- gaseous ZnEt2(NCMe), name: (acetonitrile)diethylzinc: ωB97X-D3(BJ) vibrational zero-point energy 4.784 eV
- La vacancy on Al/La-terminated C15 Al2La(111), lowest-energy surface reconstruction found within the (1×1) cell: PBEsol (remark: not checked against measurements; a lower form of the defect may exist) effective formation energy (stoichiometric bulk reference, 300 °C) 1.62 eV
- amorphous In-Ga-Zn-O (In:Ga:Zn = 1:3:2), Zn atom (neighbours O at 1.88, 1.94, 1.95 and 2.36 Å; nearest metal Ga at 2.96 Å; 4.4 Å from the defect) at an O vacancy (charge +1; the missing O was bonded to 3 Ga; nearest metals Ga at 1.9 Å, Ga at 1.9 Å, Ga at 2.1 Å, Ga at 3.5 Å and Ga at 3.6 Å): LAK on r2SCAN geometries (remark: not checked against measurements; a learned potential made the glass; the isotropic part lacks core polarization; this form is never the stable one in HSE06) ⁶⁷Zn isotropic hyperfine parameter A<sub>iso</sub> 17.9 MHz, smallest-magnitude ⁶⁷Zn A-tensor principal component 16.9 MHz, intermediate-magnitude principal value of the ⁶⁷Zn hyperfine tensor 17.7 MHz, principal ⁶⁷Zn hyperfine coupling constant of largest magnitude 19.1 MHz
- amorphous MoO<sub>3</sub> surface bearing 4.1 OH groups per square nanometer, a model of the native oxide on Mo metal, inhibitor layer of butanal (bound by butanal → C4H8O*), cell footprint 1.46 nm²: r2SCAN+rVV10 (remark: this method missed its lab check on layers' densities and losses; one patch of a glass that a learned potential made; some protons have moved; this layer may not form) reaction energy per added molecule from 4.1 to 4.8 per nm² -0.61 eV, reaction energy per added molecule from 4.8 to 5.5 per nm² 0.23 eV
- gold (Fm-3m, #225), Ir_Au at the (111) intrinsic stacking fault: PBEsol on rescaled r2SCAN geometries (VASP) (remark: not checked against measurements) segregation energy at the site closest to the fault plane (negative = bound) 0.104 eV, ΔE<sub>seg</sub> (most favorable site near the fault, negative = segregation favored) 0.007 eV
- zinc-blende gallium phosphide, La<sub>Ga</sub> defect, 1e20 neutral defects per cm³ at 300 K, in the relaxation time approximation: r2SCAN + T-matrix and Boltzmann transport (remark: this method missed its lab check; rough, as an atom is too loosely held to be harmonic) phonon frequency at 50% cumulative lattice thermal conductivity 2.2 THz, MFP at the 50% point of the phonon thermal conductivity accumulation function 110 nm
- *CF<sub>3</sub>CHO → *CF<sub>3</sub>CO + *H over Rh(211): harmonic transition-state theory on rev-vdW-DF2 (remark: this method missed its lab check on barriers) lg(k<sub>fwd</sub>/s⁻¹) at 200 °C 11.1, lg(k<sub>fwd</sub>/s⁻¹) at 300 °C 11.4, lg(k<sub>fwd</sub>/s⁻¹) at 400 °C 11.7, lg(k<sub>rev</sub>/s⁻¹) at 300 °C, site-normalised, unit coverages 7.5, log10 of the reactive sticking coefficient at 300 °C 0.0
- gaseous AlF2I⁺, doublet, cation of: difluoroiodoaluminium: ωB97X-D3(BJ) Hirshfeld partial charge on aluminum 0.88 e, Hirshfeld partial charge on each fluorine atom -0.24 e, Hirshfeld partial charge on iodine 0.59 e, Hirshfeld spin population on the Al atom 0.03, Hirshfeld ρ<sub>s</sub> per F atom 0.01, Hirshfeld spin population on the I atom 0.96
- adsorbed layer of I atoms on Al-terminated RuAl(100), 1.07 nm² of surface per periodic cell: rev-vdW-DF2 (remark: not checked against measurements) mean formation energy per adsorbate at 0.9 per nm², against I2(g) -1.99 eV, mean formation energy per adsorbate at 1.9 per nm², against I2(g) -1.97 eV, mean formation energy per adsorbate at 2.8 per nm², against I2(g) -1.96 eV, mean formation energy per adsorbate at 3.7 per nm², against I2(g) -1.95 eV, mean formation energy per adsorbate at 4.7 per nm², against I2(g) -1.89 eV, mean formation energy per adsorbate at 5.6 per nm², against I2(g) -1.83 eV
- Mo(110) with half a monolayer of O adsorbed at three-fold hollows in a (2×1) pattern, Al atom (bonded to O and 2 C, and to O of the surface) of intact adsorbed AlMe2(OiPr), adsorbed at an areal density of 0.89/nm²: r2SCAN on r2SCAN+rVV10 geometries (remark: at best metastable, as a reacted form is lower) Bader charge on Al in the ground state 2.35 e, Q<sub>Bader</sub> of Al (final state, incl. core-hole charge) 2.54 e, adsorbate Bader electron gain in the core-hole state (overstates charge transfer) 0.37
- amorphous In-Ga-Zn oxide (In:Ga:Zn = 1:1:4), O atom (bonded to 2 In and 2 Zn at 1.94 to 2.63 Å), defect-free, quenched sample 2: LAK on r2SCAN geometries (remark: such values missed their lab check; a learned potential made the glass) C_Q(¹⁷O) 3.57 MHz
- bond cleavage in C<sub>2</sub>H<sub>5</sub>* yielding C<sub>2</sub>H<sub>4</sub>* and H* on the Mo/N-terminated (001) facet of β-phase Mo<sub>2</sub>N: harmonic transition-state theory on rev-vdW-DF2 (remark: this method missed its lab check on barriers) lg(k<sub>fwd</sub>/s⁻¹) at 200 °C 9.7, lg(k<sub>fwd</sub>/s⁻¹) at 300 °C 10.3, lg(k<sub>fwd</sub>/s⁻¹) at 400 °C 10.7, lg(k<sub>rev</sub>/s⁻¹) at 300 °C, site-normalised, unit coverages 4.9
- the gas-phase ion-pair formation e⁻ + AlH2(nBu) → AlH(nBu)⁺ + H⁻ + e⁻: CCSD(T)//ωB97X-D3(BJ) (remark: not checked against measurements) 0 K thermochemical threshold energy 8.86 eV
- gas-phase reaction RuO4 + Si(OH)(CH3)(OSiH3)2 → RuO3(OSi(CH3)(OSiH3)2)(OH), second reactant: a molecular model of a silanol beside a methyl; surface modeled: a low-k organosilicate: ωB97M-V//ωB97X-D3(BJ) (remark: not checked against measurements; a species has a lower, rearranged form) ΔH<sub>rxn</sub> at 298 K 96.4 kJ/mol, ΔG<sub>rxn</sub> (100 °C, 1 bar) 164.7 kJ/mol, ΔG<sub>rxn</sub> (200 °C, 1 bar) 183.6 kJ/mol, ΔG<sub>rxn</sub> (300 °C, 1 bar) 202.3 kJ/mol, ΔG<sub>rxn</sub> (400 °C, 1 bar) 221.0 kJ/mol
- pristine tungsten (110) substrate, C atom (bonded to 3 H and C) of intact adsorbed HexSH, adsorbed at an areal density of 0.88/nm²: PBEsol ΔSCF on r2SCAN+rVV10 geometries (remark: its lab check passed, but had no case like this; at best metastable, as a reacted form is lower) C 1s BE (vs. E<sub>F</sub>, one-point calibration to experiment) 284.42 eV
- amorphous In-Ga-Zn-O (In:Ga:Zn = 4:1:1), O atom (bonded to 2 In and 1 Ga; 3.33 Å from the defect) at an O vacancy (charge +2; the missing O was bonded to 3 In and 1 Ga; nearest metals Ga at 2.1 Å, In at 2.5 Å, In at 2.5 Å, In at 2.6 Å and Zn at 2.8 Å): HSE06 on r2SCAN geometries (remark: such values missed their lab check; a learned potential made the glass) C_Q(¹⁷O) -3.20 MHz
- O-deficient, Sc-doped monoclinic Hf<sub>0.5</sub>Zr<sub>0.5</sub>O<sub>2</sub> (P21/c), 12.5% of cation sites holding Sc and 3.12% of O sites empty for charge neutrality, fully relaxed Hf<sub>14</sub>Zr<sub>14</sub>Sc<sub>4</sub>O<sub>62</sub> supercell, one special quasi-random structure: PBEsol (remark: not checked against measurements) pseudocubic lattice parameter, shortest axis 5.129 Å, intermediate pseudocubic lattice constant 5.172 Å, longest cell edge in the pseudocubic setting 5.279 Å
- freestanding (100)-oriented rutile TiO<sub>2</sub> (P42/mnm) film 6 cation layers thick, 2×2 cell, with 3 × (O replaced by 2 F) on each face per 54 Å² cell: r2SCAN+rVV10 (remark: not checked against measurements) effective co-ordination number of cation layer 1, counting inwards from each face and averaging the two 4.7, effective co-ordination number of cation layer 2, counting inwards from each face and averaging the two 5.75, effective co-ordination number of cation layer 3, counting inwards from each face and averaging the two 5.9
- c-silicon, interstitial fluorine (F<sub>i</sub>) diffusion, path: the lowest for long-range travel, charge -1: r²SCAN (remark: this method missed its lab check) energy barrier to migration with the cell volume changed hydrostatically by -1.5% 0.615 eV, energy barrier to migration with the cell volume changed hydrostatically by +1.5% 0.605 eV, minimum hopping barrier among orientations at ε<sub>biaxial</sub> = -2% in the (001) plane 0.607 eV, minimum hopping barrier among orientations at ε<sub>biaxial</sub> = +2% in the (001) plane 0.589 eV, activation energy for migration in the most favorable orientation, uniaxially stressed along [110] to -1% strain 0.574 eV, activation energy for migration in the most favorable orientation, uniaxially stressed along [110] to +1% strain 0.569 eV
- AlN(10-10), with one F on each top Al and one H on each top N, after replacing 6.5 N per nm² by 3 F each, reaction N(surface) + 3/2 F2(g) → 3 F(surface) + 1/2 N2(g), simulation cell with a 0.93 nm² cross-section parallel to the surface: r2SCAN+rVV10 (remark: not checked against measurements; a rebuilt layer, which a real surface needn't reach) average reaction energy from zero to this coverage -10.92 eV
- a-InGaZnO<sub>4</sub> functionalized with OH at 6.9 groups/nm², N atom (bonded to 2 C and Si; accepting an H bond from O) of intact adsorbed SiH(NMe2)3, adsorbed at an areal density of 0.86/nm²: PBEsol ΔSCF on r2SCAN+rVV10 geometries (remark: its lab check passed, but had no case like this; one small patch, and a learned potential made the glass; the surface is metastable, as it has a lower form; at best metastable, as a reacted form is lower) N 1s core-level binding energy (CLBE, from the surface's pre-adsorption vacuum level, aligned to one measured peak) 403.40 eV
- H_i at the a-SiO<sub>2</sub>/a-InGaZnO<sub>4</sub> interface (model no. 2), z = 1.5 Å into a-SiO<sub>2</sub> (z = 0 at interface 1), nearest bonded atoms 1 O at q = +1 and 1 O at q = -1: HSE06 (remark: one site in one model; one charge is only metastable; the H stays a proton, with its electrons on the stack's own atoms; its depth differs with its charge; this method missed its lab check) E<sub>t</sub> − E<sub>v</sub> (+1/0), a-InGaZnO<sub>4</sub> 4.14 eV, conduction band minimum of amorphous InGaZnO<sub>4</sub> minus the (+1/0) charge transition level -1.52 eV, E<sub>t</sub> − E<sub>v</sub> (+1/0), a-SiO<sub>2</sub> 5.53 eV, conduction band minimum of amorphous SiO<sub>2</sub> minus the (+1/0) charge transition level 1.94 eV
- CF<sub>4</sub> adsorbed on hydroxylated wurtzite ZnO(10-10), with 3.0 terminal OH, 3.0 bridging OH and 3.0 H<sub>2</sub>O per nm², not dissociated, surface concentration 0.75E14 cm-2: r2SCAN+rVV10 net Bader charge of the adsorbate -0.02 e, vacuum level shift ΔE<sub>vac</sub> due to adsorption -0.02 eV
- reaction Ru(acac)2(CO)2(g) + 2 H2(g) → Ru(s) + 9/2 C2H4(g) + 3 CO2(g), acac: acetylacetonate: r2SCAN+rVV10//rev-vdW-DF2 (remark: this method missed its lab check, putting depositions too far uphill) ΔE<sub>elec</sub> of reaction 2.55 eV, reaction free energy at 200 °C with each gas at 1 bar -0.93 eV, reaction free energy at 300 °C with each gas at 1 bar -1.65 eV, reaction free energy at 400 °C with each gas at 1 bar -2.35 eV